Ga2In3ZnRh8Ti2 (I4/mmm, No. 139) by SG4 (remark: doubtful: it includes the strain energy of another functional's geometry) → formation energy -0.64 eV per atom
AgCuAl2Se4 (silver copper aluminum selenide) (I-42m, No. 121) by MS0 (remark: doubtful: it includes the strain energy of another functional's geometry) → formation energy -0.65 eV per atom
Rb2CaSn intermetallic (Cmcm, No. 63) by LAK (remark: doubtful: it includes the strain energy of another functional's geometry) → formation energy -0.10 eV per atom
NbZrSe3Te (Pm, No. 6) by r²SCAN+rVV10 → formation energy -1.11 eV per atom
Pd8Al2Sb (palladium aluminum antimonide) (C2/m, No. 12) by PBEsol → formation energy -0.60 eV per atom
Zr2WTiTe8 (zirconium tungsten titanium telluride) (C2/m, No. 12) by LDA (remark: doubtful: it includes the strain energy of another functional's geometry) → formation energy -0.57 eV per atom
TiSi (Cmmm) by PET-OMat-S (machine-learned potential) (remark: doubtful: a label or description may not fit the structure that was computed) → formation energy -0.54 eV per atom [measured: TiSi (orthorhombic, Pnma): formation enthalpy = -39.2 kcal/mol, or -0.85 eV/atom]
LaY5Ni4Au4 intermetallic (P1, No. 1) by MACE-MPA-0 (machine-learned potential) → formation energy -0.66 eV per atom
TiHfMg2P3N (C2/m, No. 12) by PBEsol → formation energy -0.78 eV per atom
Au4SnGeSb2 (Imma) by LDA (remark: doubtful: it includes the strain energy of another functional's geometry) → formation energy -0.04 eV per atom
LiNaH2Se2 (Pnn2, No. 34) by PBEsol → formation energy -0.58 eV per atom
Sc2Se3 (R-3c) by r2SCAN → formation energy -1.93 eV per atom
ordered SnSe1.5Te0.5 (Pm, No. 6), two-dimensional (2D) nanosheet, thickness 1 layer by r²SCAN+D3(BJ) → formation energy -0.27 eV per atom
NbMoO5 (niobium molybdenum oxide) (P4/nmm, No. 129) by LDA (remark: doubtful: it includes the strain energy of another functional's geometry) → formation energy -2.60 eV per atom
TiMo7N8 (titanium molybdenum nitride) (P-6m2, No. 187) by PBEsol → formation energy -0.74 eV per atom
Sc2As (scandium arsenide) (P-62m, No. 189) by MS-PBEl → formation energy -0.98 eV per atom